compound, space group, system, theory, remark, N(E) within ~0.2 eV of E_F [states/eV per atom]
CaPd2As2, I4/mmm, "(100) surface, 8.6 Å film", r²SCAN, doubtful, 0.410